Computed values

SrEuCl$_{2}$F$_{2}$ (space group P4/nmm) by r2SCAN => formation enthalpy -3.56 eV atom⁻¹
CoF$_{3}$ (space group C2/m) by PBE+U => formation enthalpy -2.15 eV atom⁻¹ [lab value: CoF3 (R-3c): formation enthalpy -790 kJ/mol (298 K)]
LiSr$_{2}$Mg$_{2}$N$_{3}$ (space group P6$_{3}$/mmc) by r2SCAN+rVV10 => formation enthalpy -0.79 eV atom⁻¹
Tm(OH)3 (space group P1) by optB86b-vdW => formation enthalpy -2.04 eV atom⁻¹
Fr$_{2}$InBr$_{5}$ (space group P4/mmm) by r2SCAN => formation enthalpy -1.55 eV atom⁻¹
CsFeWO$_{5}$ (space group C222$_{1}$) by PBE => formation enthalpy -1.93 eV atom⁻¹
NaMn$_{6}$Ge$_{6}$ (space group P6/mmm) by r2SCAN => formation enthalpy -0.12 eV atom⁻¹
Pb2Hg4CdF10 (space group P4/nmm) by r2SCAN => formation enthalpy -1.95 eV atom⁻¹
ordered HgPSe$_{2.5}$S$_{0.5}$ (space group Cc) by r2SCAN+rVV10 => formation enthalpy -0.20 eV atom⁻¹
LiMg$_{2}$Ag (space group Fm$\bar{3}$m) by PBE => formation enthalpy -0.22 eV atom⁻¹
BaFeO$_{4}$ (space group I4$_{1}$/a) by r2SCAN => formation enthalpy -1.86 eV atom⁻¹
hexagonal CsMgCl3 (space group P63/mmc) by PBE => formation enthalpy -2.01 eV atom⁻¹
ScBe$_{12}$ (space group I4/mmm) by PBE => formation enthalpy -0.12 eV atom⁻¹
Na3TaS4 (space group I-43m) by r2SCAN+rVV10 => formation enthalpy -1.31 eV atom⁻¹
RbBi2AuO4 (space group C2) by HSE06 => formation enthalpy -0.94 eV atom⁻¹
Tl$_{2}$AgSbSe$_{4}$ (space group R3m) by r2SCAN+rVV10 => formation enthalpy -0.30 eV atom⁻¹